DFT-PBEsol gives MgAu2Al (P4/mmm) a volume per atom of 16.5 Å³/atom.
DFT-r2SCAN predicts that AgCuAl2S2Te2 (C2) has a volume per atom of 24.1 Å³/atom.